cubic ordered InAs₀.₇₅P₀.₂₅ (P-43m, #215), Mg interstitial | a hydrogen-like model (on r2SCAN+rVV10's band mass) (remark: a hydrogen-like estimate) | donor energy level below the bottom of the conduction band: 0.00 eV | energy separation between the deepest defect level and the nearest band edge: 0.02 eV